DFT results

The reaction Si-O + NH3 → Si-NH2 + H-O of one molecule with one Si-O bond in 7 at.% F-doped silica glass (SiOF) modeled as Si36F8O68 (at one 1.61 Å bond picked for a low transition state, with the attacked Si bonded to 1 F and 3 O, and the leaving O to 2 Si at an angle of 135° to the bond, at the transition state) was studied in r2SCAN+rVV10 (remark: the glass is a bond-switching model), where its imaginary wavenumber with the rest of the glass held still equals 235 cm-1, its distance from the attacked Si to the leaving O equals 2.50 Å, its distance from the attacked Si to the molecule's N equals 1.80 Å, its distance from the molecule's N to the transferred H equals 1.13 Å and its distance from the leaving O to the transferred H equals 1.44 Å.

Within r2SCAN+rVV10, the reaction Si-O + HF → Si-F + H-O of one molecule with one Si-O bond in porous organosilicate glass (SiCOH) with two methyl groups to three Si (modelled as Si27C18O45H54) (at one 1.62 Å bond picked for a low transition state, with the attacked Si bonded to 3 O and 1 C, and the leaving O to 2 Si at an angle of 136° to the bond, at the transition state) (remark: the glass is a bond-switching model; the highest of 2 saddles) is found to have an imaginary wavenumber with the rest of the glass held still of 224 cm-1, a distance from the attacked Si to the leaving O of 1.77 Å, a distance from the attacked Si to the molecule's F of 1.99 Å, a distance from the molecule's F to the transferred H of 1.37 Å and a distance from the leaving O to the transferred H of 1.06 Å.

Within r2SCAN+rVV10, the reaction Si-H + H2O → Si-OH + H2 of one molecule with one Si-H bond in a-Si:H (10% H, H12Si108 cell) (at one 1.5 Å bond picked for a low transition state, with the attacked Si bonded to H at 1.50, Si at 2.30, Si at 2.32 and Si at 2.32 Å, and the leaving H to 1 Si, at the transition state) (remark: a learned potential made the glass) is found to have an imaginary wavenumber with the rest of the glass held still of 1238 cm-1, a distance from the attacked Si to the leaving H of 1.77 Å, a distance from the attacked Si to the molecule's O of 1.86 Å, a distance from the molecule's O to the transferred H of 1.14 Å and a distance from the leaving H to the transferred H of 1.16 Å.

The reaction Si-CH3 + CH3OH → Si-OCH3 + CH4 of one molecule with one Si-CH3 bond in hydrogenated amorphous silicon carbonitride (SiCN:H) with 39% H (modelled as Si36N22C28H54) (at one 1.87 Å bond picked as typical, with the attacked Si bonded to 1 N and 3 C, and the leaving C to 3 H and 1 Si at angles of 111°, 111° and 112° to the bond, at the transition state) was studied in r2SCAN+rVV10 (remark: the glass is a bond-switching model), where its imaginary wavenumber with the rest of the glass held still equals 1031 cm-1, its distance from the attacked Si to the leaving C equals 2.28 Å, its distance from the attacked Si to the molecule's O equals 2.08 Å, its distance from the molecule's O to the transferred H equals 1.29 Å and its distance from the leaving C to the transferred H equals 1.31 Å.

Within r2SCAN+rVV10, the reaction Si-H + H2S → Si-SH + H2 of one molecule with one Si-H bond in amorphous Si44N62H26 (a model of SiN:H at 20 at.% H concentration) (at one 1.47 Å bond picked for a low transition state, with the attacked Si bonded to 1 H and 3 N, and the leaving H to 1 Si, at the transition state) (remark: the glass is a bond-switching model; other bonds change too) is found to have an imaginary wavenumber with the rest of the glass held still of 790 cm-1, a distance from the attacked Si to the leaving H of 1.71 Å, a distance from the attacked Si to the molecule's S of 2.43 Å, a distance from the molecule's S to the transferred H of 1.86 Å and a distance from the leaving H to the transferred H of 0.91 Å.

The reaction P=O + NH3 → P(NH2)-OH of one molecule with one P=O bond in phosphosilicate glass (P/Si molar ratio 0.125, simulated as Si32P4O74) (at one 1.45 Å bond picked for a low transition state and for a low product, with the attacked P bonded to 4 O, and the double bond's O to 1 P, at the transition state) was studied in r2SCAN+rVV10 (remark: the glass is a bond-switching model), where its imaginary wavenumber with the rest of the glass held still equals 1322 cm-1, its distance from the attacked P to the double bond's O equals 1.54 Å, its distance from the attacked P to the molecule's N equals 1.89 Å, its distance from the molecule's N to the transferred H equals 1.31 Å and its distance from the double bond's O to the transferred H equals 1.23 Å.

Within r2SCAN+rVV10, the reaction Si-CH3 + H2O → Si-OH + CH4 of one molecule with one Si-CH3 bond in organosilicate glass (SiCOH) with one methyl group to each Si (modelled as Si22C22O33H66) (at one 1.84 Å bond picked as typical, with the attacked Si bonded to 3 O and 1 C, and the leaving C to 3 H and 1 Si at angles of 109°, 111° and 113° to the bond, at the transition state) (remark: the glass is a bond-switching model) is found to have an imaginary wavenumber with the rest of the glass held still of 1144 cm-1, a distance from the attacked Si to the leaving C of 2.26 Å, a distance from the attacked Si to the molecule's O of 1.80 Å, a distance from the molecule's O to the transferred H of 1.21 Å and a distance from the leaving C to the transferred H of 1.35 Å.

The reaction B-N + NH3 → B-NH2 + H-N of one molecule with one B-N bond in sp²-bonded amorphous BN (in the activated complex formed at one typical 1.5 Å bond, where the attacked B has 3 N ligands and the departing N binds 3 B at 114° and 115° to that bond) was studied in r2SCAN+rVV10 (remark: the glass is a bond-switching model; the highest of 2 saddles), where its imaginary wavenumber with the rest of the glass held still equals 1074 cm-1, its distance from the attacked B to the leaving N equals 3.19 Å, its distance from the attacked B to the molecule's N equals 1.43 Å, its distance from the molecule's N to the transferred H equals 1.25 Å and its distance from the leaving N to the transferred H equals 1.38 Å.